DFT results

Formula, Symmetry, Case, Theory, Result
LiBi, P4/mmm, "(110) surface, 21.3 Å film", DFT-PBEsol, density of states N(E) averaged over approximately E_F ± 0.2 eV 0.285 states/eV per atom
Br7I5Pb4Sr2, Pm, -, rVV10, electron band mass 0.44 m0